DFT results

SevenNet-l3i5+D3(BJ) (machine-learned potential) predicts that hexagonal CNa2SSr2 (P-6) (-1.5% uniaxial strain along [0001]) has an energy relative to the unstrained cell of 0.772 meV/atom and a uniaxial stress, positive in tension of -0.796 GPa.
SevenNet-l3i5 (machine-learned potential) gives V6GeSi (Pm-3) (-1.2% uniaxial strain along [001]) an energy relative to the unstrained cell of 0.725 meV/atom and a uniaxial stress, positive in tension of -1.394 GPa.
rigid-ion Morse (force field) gives trigonal MgO2Zn (P3m1) (+1.2% biaxial strain in the (0001) plane) an energy relative to the unstrained cell of 1.487 meV/atom and a mean in-plane stress, positive in tension of 1.556 GPa.
MACE-MPA-0 (machine-learned potential) gives WGe2 (I4/mmm) (+1.5% uniaxial strain along [001]) an energy relative to the unstrained cell of 3.077 meV/atom and a uniaxial stress, positive in tension of 4.100 GPa.